Formula  Symmetry  Case  Functional  Calculated minimum direct band gap [eV]
BrF₃Rb₄  Pmmm, orthorhombic  lattice parameters set to Cs₄F₃Br values  PBEsol0  5.991